PET-OMat-S (machine-learned potential) run on rhombohedral ordered Al0.8In0.2N (space group R-3m, rhombohedral) finished: atomic volume = 9 Å³ per atom
rSCAN run on tetragonal BLiS2 (space group I-42d, tetragonal) finished: computed bandgap = 2.8 eV